{"compound": "C23H18Ag2N12", "space_group": "P1", "method": "r2SCAN+rVV10", "formation energy [eV/atom]": 0.14}
{"compound": "Tl4Cd3F10", "space_group": "I4/mmm", "method": "r²SCAN", "formation energy [eV/atom]": -2.20}
{"compound": "SrCa2YPt", "space_group": "P4/mmm", "method": "r²SCAN", "formation energy [eV/atom]": -0.48}
{"compound": "C10H12CuN6S2", "space_group": "P21/c", "method": "r2SCAN+rVV10", "formation energy [eV/atom]": -0.01}
{"compound": "Ca2Ni4Ga3Sn", "space_group": "P-4m2", "method": "r²SCAN", "formation energy [eV/atom]": -0.42}
{"compound": "CsCeZn2Br8", "space_group": "R-3", "method": "r2SCAN+U", "formation energy [eV/atom]": -1.60}
{"compound": "C2H7NO2S", "space_group": "P21/c", "method": "r2SCAN+rVV10", "formation energy [eV/atom]": -0.43}
{"compound": "SbICl6", "space_group": "P-1", "method": "r2SCAN+rVV10", "formation energy [eV/atom]": -0.71}
{"compound": "KHgBC3N3Cl", "space_group": "P21/c", "method": "r²SCAN", "formation energy [eV/atom]": -0.24}
{"compound": "Rb2CaH2F2", "space_group": "I4/mmm", "method": "r²SCAN", "formation energy [eV/atom]": -1.93}
{"compound": "CsInP", "space_group": "C2/m", "method": "r2SCAN+rVV10", "formation energy [eV/atom]": -0.54}
{"compound": "CoGaAsO", "space_group": "P4/nmm", "method": "r²SCAN", "formation energy [eV/atom]": -0.58}